Simulation summary

Sc$_{3}$PdO [Cmcm], neutral point defect $\mathrm{V_{Sc}}$ (14-fold site), cell size N$_{atoms}$ = 30 by PBEsol+DMFT => largest lasting magnetic moment of any d shell in the paramagnetic regime 0.012 μ_B, maximum equal-time d-shell moment 0.778 μ_B
CaScAuTe$_{3}$ [P2$_{1}$/m], (110) face, 10.9 Å thin film by HISS => IP 5.07 eV
CaCuO$_{2}$ [P4/mmm], point defect $\mathrm{Se_{O}}$, on 1 of 16 sublattice sites by r2SCAN meta-GGA => ΔE$_{sub}$ 4.43 eV
Heusler NbCo2Al [Fm-3m], Fe substituting for Co, 1 in 16 by DFT (PBEsol) => lattice constant a 5.893 Å, ⟨d$_{NN}$⟩ (dopant site, 8-fold coordination) 2.546 Å, atomic volume change ΔΩ/Ω$_{0}$ -0.114 %
VSe$_{2}$, point defect $\mathrm{I_{Se}}$ in a sheet, x_I = 4.17% by HISS (remark: doubtful) => IP 6.33 eV
ZrIr$_{6}$Al$_{5}$ [Cmmm], (010) face, 12.5 Å thin film by SCAN+rVV10 (remark: doubtful: it includes the strain energy of another functional's geometry) => surface energy σ 2.90 J/m²
CaRu2As2 [I4/mmm], (100) surface, 8.3 Å film by LDA (VWN) => electronic density of states near the Fermi level (within about 0.2 eV) 0.595 states/eV per atom
FeNbF6 [Fm-3m], neutral Fe vacancy, 32-atom cell by DFT-LDA => electronic density of states near the Fermi level (within about 0.4 eV) 0.453 states/eV per atom, spin polarization near E$_{F}$ -83.91 %, M$_{tot}$ per cell 10 μ_B, max. atomic spin moment m$_{s}$ 3.529 μ_B